1. Cu$_{2}$GeS$_{4}$Zn in Aem2, orthorhombic: PET-MAD-S 1.6 (machine-learned potential) formation energy per atom -0.6 eV atom⁻¹
2. Co$_{3}$Rh in P-6m2, hexagonal: PET-OMat-S (machine-learned potential) formation energy per atom 0.0 eV atom⁻¹